| Formula | Space group | Functional | Shear elastic modulus [GPa] | Elastic modulus (E) [GPa] | ν | Density [g/cc] | Inverse volume compressibility [GPa] | AU |
|---|---|---|---|---|---|---|---|---|
| Ca₂AgGa | Amm2 | DFT-r2SCAN | 14.1 | 37.7 | 0.33 | 4.06 | 36.0 | 1.2 |